DFT results

Task: estimate the MS-B86bl result for PtTi₄Zr (space group Cmmm, #65) (remark: doubtful: it includes the strain energy of another functional's geometry).
Answer: heat of formation -0.4 eV per atom